We ran r²SCAN+rVV10 on an F atom (bonded to Al and Ru of the surface) of reacted SiF4 (split into F3Si (on Ru) and F (on Al and Ru)) on bare RuAl(110) (coverage 1.00 per nm²) (remark: other products may be lower) and found that its interatomic distance of the F-Al bond (adsorbate to substrate) is 1.77 angstrom, its interatomic distance of the F-Ru bond (adsorbate to substrate) is 2.37 angstrom and its height z (z = 0 at the top heavy atom of the adsorbate-free surface) is 1.4 angstrom.
When an As–H defect pair (As_Si–H_i) in alpha-quartz SiO2 (charge +1, spin 1/2, about C1 symmetry, nucleus: O with 1 Si at 1.66 Å and 1 As at 1.73 Å, 1.73 Å from the atom with the most spin) is calculated with hybrid DFT (HSE06) (remark: this charge is never the stable one), the a_iso(¹⁷O) is -57.6 MHz, the ¹⁷O dipolar hyperfine coupling T (A∥ = a_iso + 2T) is -38.0 MHz, the e²qQ/h for ¹⁷O is -7.43 MHz, the electric field gradient asymmetry parameter is 0.52, the Voronoi spin population of the atom is 0.205 electrons and the integrated s spin density inside the atomic PAW sphere is 0.008 electrons.
When the reaction H2O2 + SiH(OH)(AsH2)(SiH3) → H2O + Si(OH)2(AsH2)(SiH3) in aqueous solution (undissociated molecules at 1 mol/L in pure water, no explicit solvent) is calculated with ωB97M-V/C-PCM//B3LYP-D4 (remark: checked against only a few measurements), the ΔG_rxn at 25 °C is -433.9 kJ/mol.
We ran harmonic transition-state theory on rev-vdW-DF2 on CH2CCHCH* → CHCHCCH* + H* on Rh(111) (remark: this method missed its lab check on barriers) and found that its log10 of the forward rate coefficient in s⁻¹ at 200 °C is 8.3, its log10 of the forward rate coefficient in s⁻¹ at 300 °C is 9.1, its log10 of the forward rate coefficient in s⁻¹ at 400 °C is 9.7 and its log₁₀(k_−1/s⁻¹), reverse step, per site with θ = 1 for each reacting adsorbate, T = 300 °C is 7.7.
When the reaction CHOH* → COH* + H* on N/Ti-terminated TiN(100) is calculated with optB88-vdW//rev-vdW-DF2 (remark: the same calculation in rev-vdW-DF2 missed its lab check), the activation energy from the adsorbed reactant is 1.24 eV.
We ran r²SCAN+rVV10 on a free-standing (010) film of 6 cation layers cut from monoclinic (P21/c) HfO2 (with 1 NH3 taken up on each face per 26 Å² cell) (remark: not checked against measurements; sensitive to the arrangement of H; the k-mesh can miss a band edge) and found that its IP (average of both sides) is 6.28 eV, its electron affinity E_vac − EC (avg. of both sides) is 1.92 eV and its calculated VBM–CBM gap (counting any surface states) is 4.4 eV.
We ran ωB97M-V//ωB97X-D3(BJ) on dissociative electron ionisation of isolated AsH(SiH3) (products: AsH, SiH3⁺, 2 e⁻) (remark: not checked against measurements) and found that its thermodynamic energy threshold E_thr at 0 K is 10.59 eV.
We ran transition-state theory on PBE0-D3(BJ) with Lindemann falloff on the gas-phase reaction CH3N(CH3)CH2CH2NCH2 → HN(CH3)2 + CH2CHNCH2 (remark: the same calculation in ωB97M-V missed its lab check on main-group rates) and found that its log10 of the first-order rate constant in s⁻¹ at 300 °C under 100 Pa of N2 is -6.2.
When one added water molecule (whole or as two hydroxyls) in amorphous InGaZnO4 is calculated with DFT (r2SCAN) (remark: a learned potential made the glass; not checked against measurements, and a related check on crystals missed), the standard deviation over sites beside voids of the energy as two hydroxyls less that as the whole molecule is 0.14 eV.
We ran ωB97M-V/C-PCM//B3LYP-D4 on the aqueous cleavage of the Ge-Si bond of GeH(GeH3)(SiH3)-SiH3 (a cluster model of SiGe) by HF (3 further explicit waters, etchant at 1 mol/L, direct path with no adduct) (remark: this method missed its lab check; ωB97M-V's barriers for Ge and SiGe are far above those from measured etch rates) and found that its maximum Gibbs energy rise from the reactants or any minimum to a later transition state at 25 °C is 191.8 kJ/mol and its base-10 logarithm of the per-bond Eyring rate in s⁻¹ at 25 °C and an etchant concentration of 1 mol L⁻¹ is -20.8.
We ran optB88-vdW//r²SCAN+rVV10 on the reaction SiH3(NiPr2) → SiH2(NiPr2)* + H* (SiH3(NiPr2) = (diisopropylamino)silane) at a full inhibitor layer of butanethiol (bound by BuSH → C4H9* + S* + ½ H2; 2.7 per nm²), less one molecule per cell, on bare W(110) (1.48 nm² cell) (remark: not checked against measurements; from a constrained structure, not a true saddle) and found that its ETS relative to the separated reactants is -2.61 eV and its ΔE‡ (from the adsorbed state) is 0.10 eV.
When Ru substituting for C (Ru_C) in TiC [Fm-3m, #225] is calculated with optB86b-vdW on r²SCAN geometries (remark: not checked against measurements), the E_sol(Ru), μ_Ru = E_bulk(Ru), μC = E(diamond) is 5.98 eV.
When the aqueous-phase reaction of NH3 with Si(OH)3-SiH3 (Si cluster model) that breaks the Si-Si bond (3 further explicit waters, etchant at 1 mol/L, an alternative to the lowest path found, associative path) is calculated with ωB97M-V/C-PCM//B3LYP-D4 (remark: this method missed its lab check), the maximum Gibbs energy rise from the reactants or any minimum to a later transition state at 25 °C is 97.5 kJ/mol.
When Li substituting for Zr (Li_Zr) in tetragonal ZrO2 is calculated with DD-RSH-CAM (remark: this charge state isn't settled), the nearest-neighbour Li–O distance, charge state +3 is 1.80 angstrom and the off-centre displacement of the Li atom at charge +3 is 0.71 angstrom.
We ran optB88-vdW on rev-vdW-DF2 geometries on an ordered monolayer of the phosphonic acid C12H11O3P (R-PO(OH)2 → RPO3H* + ½ H2, R = biphenyl-4-yl) on bare (110)-oriented molybdenum surface (4.09 molecules per nm², 2 per cell) (remark: this kind of calculation missed its lab check; such changes were mostly too negative; noisy by about 0.05 eV) and found that its WF shift vs. uncoated substrate is -2.40 eV.
When the gas-phase dissociation IrCp(CO)2 → IrCp(CO) + CO is calculated with r²SCAN-D4//ωB97X-D3(BJ) (remark: not checked against measurements; a ground state's spin is unsure), the BDE(0 K) is 3.12 eV.
We ran CCSD(T)//ωB97X-D3(BJ) on the gas-phase dissociative electron attachment e⁻ + AsOBr2 → AsBr2 + O⁻ (remark: not checked against measurements) and found that its thermodynamic energy threshold E_thr at 0 K is 1.98 eV.
We ran r²SCAN+rVV10//rev-vdW-DF2 on Cu(cyclo[CCHCHCHCH])(P(CH3)3) adsorbed on Cu(111) (remark: the same calculation in rev-vdW-DF2 missed its lab check) and found that its ΔEf [Cu(s), CH4(g), PH3(g), H2(g) reference] is 6.67 eV.
When an O atom (bonded to 2 In and 2 Ga; to 2 In and 1 Ga without the defect; 3.47 Å from the defect) at interstitial H (charge -1; as a hydroxyl; nearest metals Ga at 2.3 Å, Ga at 2.6 Å, Ga at 2.7 Å, In at 2.8 Å and Ga at 3.1 Å) in a-In-Ga-O (cation ratio In:Ga = 1:2) is calculated with DFT (r2SCAN) (remark: such values missed their lab check; a learned potential made the glass; metals trap two of the electrons, and in HSE06 such forms are almost never as stable as charge +1; includes a lasting rearrangement of the glass), the ¹⁷O NMR quadrupolar coupling parameter C_Q is -2.50 MHz and the quadrupolar asymmetry parameter ηQ is 0.50.
We ran r²SCAN+rVV10 on the antipolar Pbca polymorph of Hf0.5Zr0.5O2 co-substituted with aluminum (6.25% of metal sites) and gallium (6.25% of metal sites) and compensated by oxygen vacancies (3.12% of oxygen sites) (stress-free, one quasi-random Hf14Zr14Al2Ga2O62 cell) (remark: not checked against measurements) and found that its shortest lattice parameter of the pseudocubic cell is 5.012 angstrom, its intermediate pseudocubic lattice parameter is 5.042 angstrom and its longest pseudocubic lattice parameter is 5.172 angstrom.
When a Zn atom (with a share of the trapped electrons; neighbours O at 1.91, 1.98 and 2.08 Å; nearest metal Zn at 2.61 Å; 4.59 Å from the defect) at interstitial H (charge -1; as a hydroxyl; nearest metals In at 2.5 Å, In at 2.6 Å, Zn at 2.6 Å, Zn at 2.8 Å and In at 2.9 Å) in amorphous In-Ga-Zn oxide (In:Ga:Zn = 1:1:2) is calculated with DFT (r2SCAN) (remark: not checked against measurements; a learned potential made the glass; metals trap two of the electrons, and in HSE06 such forms are almost never as stable as charge +1; without the cell's charged background, about 0.2 eV higher per unit of positive charge; with the core hole its sign may differ), the Zn 1s binding energy shift without final-state effects, relative to the Zn average in the defect-free film is 0.37 eV and the initial-state Zn 1s core-level binding energy shift relative to the same atom in the defect-free structure is 0.84 eV.
We ran scalar-relativistic r²SCAN on the Kr + Hg system (two neutral atoms in free space) (lowest electronic state found) and found that its E(next) − E(lowest) for the electron configurations found at R = 0.8 Å is 0.45 eV and its E(next) − E(lowest) for the electron configurations found at R = 0.9 Å is 0.98 eV.
When the dissociation of AlCl3(AsH3)⁻ into AlCl2(AsH3) and Cl⁻ in the gas phase is calculated with ωB97M-V//ωB97X-D3(BJ) (remark: not checked against measurements), the dissociation energy at 0 K is 2.52 eV.
We ran LAK on r²SCAN geometries on an In atom (neighbours O at 2.06, 2.14, 2.15, 2.22 and 2.24 Å; nearest metal Zn at 2.90 Å; 3.84 Å from the defect) at interstitial H (charge 0; as H on metal; nearest metals Zn at 1.8 Å, Zn at 1.8 Å, Zn at 2.9 Å, Zn at 3.1 Å and In at 3.6 Å) in amorphous In-Zn oxide (In:Zn = 1:1) (remark: a learned potential made the glass; this form is never the stable one in HSE06) and found that its local s spin magnetization inside the PAW sphere is -0.003 electrons, its p-orbital spin population in the atom's PAW sphere is -0.002 electrons and its l = 2 spin population in the atom's PAW augmentation sphere is 0.002 electrons.